Calculated properties

Calculations on Au substituting for Ti in amorphous Ru₅₀Ti₅₀ (average over sites) with RPBE on r2SCAN geometries (remark: the same calculation in r2SCAN missed its lab check; a learned potential made the glass; only 1 site gave a value; sites were chosen for an easy hop of the host's atom) yield an activation energy of the vacancy hop relative to Ti's own (barrier difference less binding) of -0.28 eV. Calculations on P on Ti's site in amorphous Ti42C17N41 (mean over sites) with PBEsol on r2SCAN geometries (remark: not checked against measurements; a learned potential made the glass; only 1 site gave a value; sites were chosen for an easy hop of the host's atom) yield an activation energy of the vacancy hop relative to Ti's own (barrier difference less binding) of 0.30 eV. With PBEsol on r2SCAN geometries, we obtain for Zn substituting for Ti in amorphous Ti₄₂Si₈N₅₀ (average over sites) (remark: not checked against measurements; a learned potential made the glass; other atoms move most in some hops; sites were chosen for an easy hop of the host's atom) an activation energy of the vacancy hop relative to Ti's own (barrier difference less binding) of -1.02 eV.